Calculated properties

Crystal, Space group, System, Theory, Remark, Result
Ta2VTi2C5, R-3m, "lead-for-tantalum substitution (Pb_Ta), doped with 25% lead", DFT-r2SCAN, -, density of states within about 0.4 eV of the Fermi level 0.293 states/eV per atom
NbMo, Cmmm, "(010) surface, 4.5 Å film", DFT-PBEsol, -, density of states within about 0.2 eV of the Fermi level 1.283 states/eV per atom
In3GaTe2Se2, P3m1, -, DFT-HSE06, -, calculated widest gap near the Fermi level 0.682 eV; calculated gap between filled and empty levels 0.682 eV
potassium tetrachloroferrate(III) (KFeCl4), P21/c, "neutral chlorine vacancy defect (Vac_Cl) (site 2 of 4), 24-atom supercell, referenced to the pure elements", DFT-PBEsol, -, formation energy 1.3 eV
ScAl3C3, P63/mmc, "neutral C vacancy (3-fold site), 56-atom cell, from the pure elements", DFT (LDA), doubtful: it includes the strain energy of another functional's geometry, formation energy 1.4 eV
BiSbMnFeO6, R3, -, PET-OMat-S (machine-learned potential), -, highest zone-centre vibration of the computed cell 558.8 cm⁻¹
(100)-oriented Mo3W2Nb surface, C2/m, slab thickness = 9.5 Å, DFT-r2SCAN, -, work function 4.0 eV
(0001)-oriented β-germanium nitride surface, P63/m, slab thickness = 4.7 Å, DFT-r2SCAN, doubtful: it includes the strain energy of another functional's geometry, surface energy 2.3 J/m2
GaAlIn2S6, R3, -, DFT-PBEsol, -, density 4.371 g/cm³; mean distance to the nearest neighbour 2.448 Å; lattice constant a 6.342 Å; lattice constant c 16.97 Å; mean distance from Ga to its 6 nearest neighbours 2.487 Å; mean distance from Al to its 6 nearest neighbours 2.432 Å
(010)-oriented Pt2GeSi surface, Pmc21, slab thickness = 6.1 Å, DFT-PBE, -, mean distance to the nearest neighbour 2.387 Å; distance between the film's outermost nuclei 4.520 Å; shortest distance between two atoms 2.330 Å
(11-20)-oriented Be2HgCdS4 surface, P3m1, slab thickness = 7.5 Å, DFT-PBEsol, -, surface energy 0.2 J/m2
Bi4SSe3Te2, C2/m, -, PBE+D3(BJ), -, volume 29 Å³/atom